Simulation summary

With HSE, we obtain for an Al substitutional on Si paired with H at an interstitial site in low quartz (SiO<sub>2</sub>) (spin state with total moment 1 μB for defect charge -1 and 0 μB for defect charge -2) (remark: one charge is never the lowest (negative U); the pair isn't bound at some charges; one vibration describes it poorly; such values missed their lab check) a Huang Rhys factor (charge -1, from the geometry of charge -2) of 60, an effective phonon energy (charge -1, along the -1/-2 configuration coordinate) of 37 meV, a Huang Rhys factor (charge -2, from the geometry of charge -1) of 34, an effective phonon energy (charge -2, along the -1/-2 configuration coordinate) of 73 meV and an emission width at 0 K (hole capture at charge -2) of 0.69 eV.